compound; symmetry; case; theory; remark; result
C-type Sc2O3; -; Cl atom occupying an O lattice site paired with an O vacancy, lowest-energy structure on the migration pathway; DFT (PBEsol); "a rival form or path lies close; not checked against measurements"; "lowest principal value of the elastic dipole tensor for q = +3, EF = E_VBM (positive = expansive) 7.5 eV; P2 (principal elastic dipole components ordered P1 ≤ P2 ≤ P3, positive = expansive), q = +3, EF = E_VBM 17.3 eV; P_max(q = +3, EF = E_VBM), largest eigenvalue of the elastic dipole tensor (positive = expansion) 19.6 eV"
separation of gas-phase Cu(PH3) into neutral Cu and PH3 fragments; -; -; B2GP-PLYP-D3(BJ)//ωB97X-D3(BJ); not checked against measurements; 0 K bond dissociation energy 0.49 eV
Si40O70 model of amorphous SiOₓ with x = 1.75; -; reaction Si-O + H2O → Si-OH + H-O of one molecule with one Si-O bond, site selected as typical, Si–O distance 1.63 Å, first shell of 4 O for the attacked Si and 2 Si for the leaving O, Si–O–Si = 139°; PBE0-D3(BJ) on r2SCAN+rVV10 geometries; "barely checked against measurements; the glass is a bond-switching model; probably about 0.2 eV too low, to judge by coupled cluster on molecules; the highest of 2 saddles; a higher saddle may lie on the way"; "barrier height ΔE‡ relative to the infinitely separated molecule and glass 1.55 eV; activation energy relative to the molecule's lowest-energy state next to the bond 2.07 eV"
HfSiO4; I4_1/amd, No. 141; Ru atom occupying a Hf lattice site; hybrid DFT (HSE06); -; 300 K emission peak width (FWHM) for capture of a VBM hole by the -2 charge state 0.64 eV
Cu; Fm-3m, No. 225; ruthenium as a solute on the (100) face, Ru terrace adatom, non-reconstructed (9 -1 1) slab, steps ∥ [011], 11.4 Å terraces, 7.6 Å of step per adatom; DFT (PBEsol); converged only to about 0.04 eV; work function change relative to the clean surface -0.24 eV
Al3Hf; I4/mmm, No. 139; Cl atom occupying an Al lattice site, Al site, Wyckoff position 4d, Al3Ti-type (D0_22); DFT (r2SCAN); not checked against measurements; "relative formation energy of Cl (most stable site = 0) under extreme Al-rich conditions, at which a native defect forms at no energy cost 0.96 eV; relative formation energy of Cl (most stable site = 0) under extreme Hf-rich conditions, at which a native defect forms at no energy cost 0.49 eV; defect formation energy relative to the lowest-energy Cl site, with chemical potentials halfway between their extremes 0.49 eV"
a-Al2O3 with a surface OH coverage of 7.2 per nm²; -; reaction O-H* + SiMe2(NMe2)2 → O-SiMe2(NMe2)* + HNMe2 (SiMe2(NMe2)2 = bis(dimethylamino)dimethylsilane), 1.11 nm² of surface per supercell; r2SCAN+rVV10; "one patch of a glass that a learned potential made; the slab has a lower form"; "q_Bader of the reacting Si atom at the transition state 3.02 e; q_Bader of the reacting N atom at the transition state -1.41 e"
CH3C(CH2)CH2 adsorbed on Al/Ir-terminated IrAl(110); -; -; optB88-vdW//rev-vdW-DF2; the same calculation in rev-vdW-DF2 missed its lab check; ΔE_form (ref. CH4(g) and H2(g)) 2.53 eV
gas-phase dissociative electron attachment e⁻ + GaMe2(Me-amd) → GaMe2 + Me-amd⁻; -; Me-amd: N,N'-dimethylacetamidinato; PBE0-D3(BJ)//ωB97X-D3(BJ); not checked against measurements; minimum energy thermochemically required for the reaction at 0 K 2.47 eV
amorphous In-Ga-Zn-O (In:Ga:Zn = 4:1:1); -; O atom (bonded to 4 In at 2.14 to 2.63 Å), no defects, quench #2; DFT (r2SCAN); "such values missed their lab check; a learned potential made the glass"; "¹⁷O quadrupolar coupling constant C_Q -1.57 MHz; η (EFG) 0.42"
nitrogen substituting for oxygen in amorphous indium zinc oxide with In:Zn = 1:2; -; at an O site with original bond lengths of 1.92, 1.99 and 2.08 Å (Zn–O) and 2.10 Å (In–O); hybrid DFT (HSE06); "a learned potential made the glass; not checked against measurements, and a related check on crystals missed; one site in one model"; "reaction energy ΔE for V_O (charge 0) + ½N2 → filled site (charge -1) with EF at the conduction band minimum (negative if favourable) 1.20 eV; reaction energy ΔE for V_O (charge +2) + ½N2 → filled site (charge -1) with EF at the conduction band minimum (negative if favourable) 1.52 eV"
initially bare amorphous HfO2, after replacing 5.0 O per nm² by 2 Cl each; -; 1.20 nm² cell; r2SCAN+rVV10; "a rebuilt layer, which a real surface needn't reach; one patch of a glass that a learned potential made"; shift of the vacuum level from the unmodified surface, relative to the potential deep in the slab 1.47 eV
single Li impurity in organosilicate low-k glass (SiCOH) with one methyl group for each three Si; -; defect charge +1, EF at mid-gap, mean over cells (lowest-energy site in each); HSE06 on r2SCAN geometries; "not checked against measurements; the glass is a bond-switching model"; dissolution energy with respect to a free Li atom -3.25 eV
hydroxylated monoclinic ZrO2(-111), with 4.5 bridging OH per nm²; -; "reaction O-H* + MoO2Cl2 → O-MoO2Cl* + HCl at a full inhibitor layer of butylphosphonic acid (bound by BuPO3H2 + OH* → PC4H10O3* + H2O; 4.5 per nm²), less one molecule per cell,, 1.33 nm² cell"; rev-vdW-DF2//r2SCAN+rVV10; "not checked against measurements; from a constrained structure, not a true saddle; the reference layer relaxed to a lower form"; "energy of the transition state with respect to the separated reactants 0.53 eV; activation barrier relative to the adsorbed state 1.05 eV; ETS(inhibited) − ETS(uninhibited), each at its best site 2.25 eV"
bare Mo(110) versus amorphous SiO2 with 4.1 OH per nm²; -; initial uptake of (ethylcyclopentadienyl)(pyrrolyl)ruthenium with no inhibitor, precursor at 10 Pa; transition-state theory on r2SCAN+rVV10 (no better than guessing on published processes); "this method missed its lab check on sticking probabilities; first steps on ideal surfaces, not a film's selectivity; one patch of a glass that a learned potential made; the slab has a lower form; this approach missed its lab check on selectivity; uptake on Mo(110) may be too high; uptake on SiO2 is rough"; "log10[uptake rate on Mo(110) / uptake rate on SiO2] at 250 °C 5.8; log10[uptake rate on Mo(110) / uptake rate on SiO2] at 350 °C 4.9"
chlorine-passivated Si(100)-2×1 surface with one chlorine atom on each dimer atom; -; "etch step (*O)(*Si)(*SiCl)SiCl + Cl2(g) → (*O)(*Si)SiCl2 + *SiCl2 (Cl2 breaking the Si-Si dimer bond; O inserted in one of its back bonds), simulation box with 1.18 nm² in-plane area"; r2SCAN+rVV10; -; "ZPE correction to Ea (adsorbed state → TS) -0.02 eV; ZPE correction to ETS (referenced to the separated reactants) 0.00 eV; change in zero-point energy upon adsorption, before reaction 0.01 eV"
reactant complex of the gas-phase abstraction Ru(C2H5)Cp(CO)2 + OH → Ru(C2H4)Cp(CO)2 + H2O; -; calculated as a doublet; ωB97X-D3(BJ); -; "S_rel (298 K, 1 bar, separated reactants as zero) -117.2 J/(mol K); q_Hirshfeld (first reactant fragment) 0.03 e; fragment spin population of reactant 1 0.04"
dissociation of adsorbed SiF4 into SiF3* and F* on Si-terminated CoSi2(111); -; -; harmonic transition-state theory on rev-vdW-DF2; this method missed its lab check on barriers; "log10 of the forward rate constant in s⁻¹ at 200 °C 1.2; log10 of the forward rate constant in s⁻¹ at 300 °C 3.1; log10 of the forward rate constant in s⁻¹ at 400 °C 4.4; log₁₀(k_−1/s⁻¹), reverse step, per site with θ = 1 for each reacting adsorbate, T = 300 °C -0.4; log₁₀ of the surface reaction probability per collision from the gas phase at 300 °C -10.3"
first transition state in the aqueous cleavage of the Sn-O bond of Sn(OH)3-OSn(OH)3 (a cluster model of SnO2) by NH2OH (by its O); -; "3 further explicit waters, etchant at 1 mol/L, a path on which the metal first binds the new group; at this point: Sn-O forms"; ωB97M-V/SMD//B3LYP-D4; -; "Wiberg bond index of the Sn–O bond to the leaving group 0.41; IAO-derived charge of the tin center 1.97 e; intrinsic atomic orbital (IAO) charge of the departing oxygen -0.85 e; forming-bond Sn–O Wiberg index 0.04"
N2H4 adsorbed on the amorphous InGaZnO4 surface carrying 6.9 OH per square nanometre; -; molecular adsorption, coverage 0.86 nm⁻²; r2SCAN+rVV10; "one small patch, and a learned potential made the glass; the surface is metastable, as it has a lower form"; "energy cost of deforming the surface to its adsorbed geometry 0.52 eV; E_def(adsorbate) 0.09 eV; interaction energy of the deformed adsorbate and surface -2.04 eV; non-local van der Waals contribution to the adsorption energy -0.30 eV; ZPE change on adsorption 0.11 eV; highest-frequency harmonic mode of the adsorbate 3505 cm⁻¹"
Mo(110), with half a layer of O in threefold hollows (2×1); -; "surface Mo atom (bonded to 2 O and 10 Mo, and to N of the adsorbate; 0.9 Å below the adsorbate-free surface's top heavy atom) beside adsorbed atomic N, coverage 0.89 per nm²"; r2SCAN+rVV10; -; "shortest Mo–O bond 1.98 Å; maximum Mo–O bond length 2.11 Å; minimum Mo–Mo bond length 2.68 Å; maximum Mo–Mo bond length 3.42 Å; Mo–N(ads) bond length 2.05 Å"
gaseous TiF(OH)⁻; -; doublet, anion of: fluoro(hydroxo)titanium; ωB97X-D3(BJ); -; "Ti–F interatomic distance 1.864 Å; Ti–O interatomic distance 1.848 Å; θ(F–Ti–O) 177 degrees"
reaction Si(OH)3-SiH2OH + OH⁻ (Si-Si cleavage, aqueous, Si cluster model); -; with 3 extra explicit water molecules and 1 M etchant, via an associative route; PBE0-D3(BJ)/SMD//B3LYP-D4; this method missed its lab check; G_rel of the product complex (25 °C, reference: infinitely separated reactants) -143.4 kJ/mol
a 5-layer stack of BN in Ab Bc Ca Ab Bc stacking; -; sites lettered from the bottom, anions in capitals; r2SCAN+rVV10; -; "interlayer gap d between layers 1 and 2 from the bottom, measured between facing atomic planes 3.277 Å; interlayer gap d between layers 2 and 3 from the bottom, measured between facing atomic planes 3.264 Å; interlayer gap d between layers 3 and 4 from the bottom, measured between facing atomic planes 3.264 Å; interlayer gap d between layers 4 and 5 from the bottom, measured between facing atomic planes 3.277 Å"